First-principles data

Compound  Case  Functional  Remark  ΔE$_{ads}$ relative to the clean surface (positive = weaker adsorption) [eV]
MoO$_{2}$I$_{2}$(ads) on NH-precovered Mo(110) with a NH areal density of 10.7 × 10^14 cm⁻²  surface cell area 1.12 nm²  RPBE//rev-vdW-DF2  the same calculation in rev-vdW-DF2 missed its lab check on clean surfaces; the layer rearranges into a higher form than its reference, and a lower one may exist; it may split as it lands  3.30
NH$_{2}$NH(ads) on Ru(10-15) precovered with cyclopentadienyl (Cp) groups at 1.8 per nm²  surface cell area 1.69 nm²  rev-vdW-DF2  this method missed its lab check on clean surfaces; the clean surface was searched harder than the layer; the clean surface's cell may differ in width  0.28